Simulation summary

We ran DFT (PBEsol) on NaLaScNbO6 (space group R3, #146) and found that its hole mass (harmonic mean over directions) is 2.049 m_e, its shear modulus (Hill average) is 45.73 GPa, its Young's modulus (Hill average) is 118.6 GPa, its elastic constant C11 is 204.2 GPa, its elastic constant C12 is 99.70 GPa and its elastic constant C13 is 49.29 GPa.